{"formula": "Ni3Pd2Ag(001) slab", "sg": "P-1", "xc": "RPBE", "remark": "on the first side of (001), next to Pd", "energy of O2's fragments side by side in RPBE [eV]": -0.37}